First-principles data

(1 0 0)-oriented Pt7Ti surface (space group #139), 3.9 Å thick
functional: HSE06
remark: doubtful: it includes the strain energy of another functional's geometry
surface energy: 2.21 J/m^2

(1 0 0)-oriented CrCuBaAs2 surface (space group #119), 8.1 Å thick
functional: PET-OMat-S (machine-learned potential)
surface energy: 0.73 J/m^2

(1 0 0)-oriented tetragonal CrB surface, 5.8 Å thick
functional: r2SCAN
remark: doubtful: it includes the strain energy of another functional's geometry
surface energy: 3.82 J/m^2

NaCa3Bi2H (space group Immm), (100) surface, 4.6 Å film
functional: PET-OMAD-S (machine-learned potential)
surface energy: 0.62 J/m^2

(0001)-oriented Zn4Pd2Pt3 surface (space group #164), 8.0 Å thick
functional: r2SCAN
surface energy: 1.53 J/m^2

(1 1 0)-oriented Hf5Te4 surface (space group #87), 7.5 Å thick
functional: rev-vdW-DF2
remark: doubtful: it includes the strain energy of another functional's geometry
surface energy: 0.67 J/m^2

(10-11)-oriented mu-Fe7W6 surface, 12.0 Å thick
functional: PET-OMat-S (machine-learned potential)
surface energy: 3.26 J/m^2

(0 0 1)-oriented Nb3Ti3Zr surface (space group #11), 14.6 Å thick
functional: PBEsol
surface energy: 2.23 J/m^2